Simulation summary

Al2Cu4Zr3 (001) surface (C2/m), 14.1 Å film by HSE (remark: doubtful: it includes the strain energy of another functional's geometry) => E_surf 1.54 J m⁻²
GaAl4PAs4 (P1), Si substituting for As (site 4 of 4), 1 in 12 by r2SCAN+D3(BJ)-ATM (remark: doubtful) => ΔE_sub 2.52 eV
TiSi2 (P3212), Re on the Ti site, 1 in 9 by HISS+SOC => density of states within about 0.4 eV of the Fermi energy 0.235 states/eV per atom
Ti3HfAs2P2 (11-20) surface (P3m1), 5.3 Å film by r²SCAN => average nearest-neighbor distance ⟨d_NN⟩ 2.401 Å, distance between the top and bottom atomic planes of the slab 3.975 Å, minimum interatomic distance 2.314 Å
Ru2LaSiAs (I4mm) by r2SCAN+SOC => density of states within about 0.4 eV of the Fermi energy 0.408 states/eV per atom
Sc4Cu3AgO8 (Imm2) by SevenNet-0 (machine-learned potential) => volume 13.3 Å³/atom
IrZrHf2N (Cmcm), Ru on the Ir site, 1 in 6 by GGA-PBEsol => ΔE_sub 0.90 eV
Ni3PtFe4 (Pmma), neutral Ni monovacancy (site 2 of 3), 32-atom cell by HSE => net μ_spin per cell 58.12 Bohr magnetons, maximum site-projected spin moment 3.325 Bohr magnetons
W2HfC2 (R-3m), Si on the C site, 1 in 14 by HSE => density of states within about 0.4 eV of the Fermi energy 0.338 states/eV per atom
LiCsCl2 (P4/nmm), Se on the Cl site (6-fold site), 1 in 16 by PBEsol+SOC => calculated largest gap near E_F 3.724 eV, calculated energy of the lowest unoccupied state relative to the highest occupied state 0.096 eV
Ru8GeSi7 (P4/mmm), neutral Ge on the Si site (site 1 of 5), 32-atom cell by MGGAC => density of states within about 0.4 eV of the Fermi energy 0.156 states/eV per atom
Y4Mg5Sr (P4/mmm), neutral Mg monovacancy (site 1 of 3), 40-atom cell, from the pure elements by HSE (remark: doubtful: it includes the strain energy of another functional's geometry) => formation enthalpy 1.79 eV
AsSeCl (P21/m), sheet, 2 layers by HSE06+D3 => average nearest-neighbor distance ⟨d_NN⟩ 2.520 Å, distance between the outermost atomic planes 9.653 Å, mean interlayer d-spacing 6.313 Å
PtIr3Y2Si4 (P-4m2), neutral Ir monovacancy (4-fold site), 30-atom cell, from the pure elements by LDA (remark: doubtful: it includes the strain energy of another functional's geometry) => formation enthalpy 2.20 eV
Pd2NiFe2Mn2 (I4mm) by MACE-MPA-0 (machine-learned potential) (remark: doubtful: the cell and its end members may not have kept one structure) => mixing energy relative to Mn2Fe2Pd3 and Mn2Fe2Ni3 in the Imm2 structure -19.08 meV/atom
GaSr3Sb3 (P21/c), Zn on the Ga site (site 1 of 2), 1 in 8 by HSE (remark: doubtful: it includes the strain energy of another functional's geometry) => ΔE_sub 0.27 eV
Pt5Al (P-62m), neutral Al vacancy, 36-atom cell by r2SCAN+SOC => density of states within about 0.4 eV of the Fermi energy 0.973 states/eV per atom
Nb2ZrK3O9 (P-3m1), neutral K monovacancy (site 1 of 2), 30-atom cell, from the pure elements by r²SCAN => formation enthalpy 5.24 eV
ZnHgC4N4Se4 (I-4), B on the C site, 1 in 8 by r2SCAN+rVV10 (remark: doubtful: it includes the strain energy of another functional's geometry) => ΔE_sub 0.67 eV
Sr3Ag8Sn (Cm), neutral Ar interstitial, 36-atom cell, from the pure elements by PET-MAD-S 1.6 (machine-learned potential) => formation enthalpy 3.42 eV
Hf2CSb (R-3m) by GGA-PBEsol (remark: without LO-TO splitting) => top zone-centre optical mode 587 cm^-1
Bi2In3Ba (110) surface (C2/m), 15.9 Å film by GGA-PBEsol => WF 3.44 eV
HfMn2P2 (I4/mmm), (100) surface, 3.8 Å film by r²SCAN => density of states within about 0.2 eV of the Fermi energy 0.605 states/eV per atom, spin polarization near the Fermi level -14.50 %, maximum site-projected spin moment 3.635 Bohr magnetons
La2Pt6PdB (R-3m), Y substituting for La, 1 in 8 by PET-OMat-S (machine-learned potential) => ΔE_sub 0.20 eV
ZnIr2Zr (110) surface (Fm-3m), 6.6 Å film by r2SCAN+SOC (remark: doubtful) => density of states within about 0.2 eV of the Fermi energy 0.590 states/eV per atom
Cd2GeSiP4 (I-4) by GGA-PBEsol => m_h* (harmonic average over directions) 0.235 mₑ, Voigt–Reuss–Hill shear modulus 38.58 GPa, polycrystalline Young's modulus (Hill) 99.36 GPa, C11 116.6 GPa, C12 58.29 GPa, C13 62.40 GPa
LaRhSn2 (P21/m) by GGA-PBEsol => density of states within about 0.4 eV of the Fermi energy 0.436 states/eV per atom
SnRh6Sb (Fm-3m), neutral Sn monovacancy, 32-atom cell by LAK => density of states within about 0.4 eV of the Fermi energy 0.890 states/eV per atom
CuPt3Ca3 (Cmcm), Au on the Cu site, 1 in 6 by GGA-PBEsol => ΔE_sub -0.41 eV
Ni3B (Cmcm) by r²SCAN => lattice parameter a 2.728 Å, unit cell dimension b 8.083 Å, c lattice constant 6.634 Å
Ag3CrSe4 (P-43m), Zn on the Ag site, 1 in 12 by GGA-PBEsol => density of states within about 0.4 eV of the Fermi energy 0.392 states/eV per atom, spin polarization near the Fermi level 62.91 %, net μ_spin per cell 5.066 Bohr magnetons, maximum site-projected spin moment 1.739 Bohr magnetons
RuMoNb3 (C2/c) by optB88-vdW => density of states within about 0.4 eV of the Fermi energy 0.589 states/eV per atom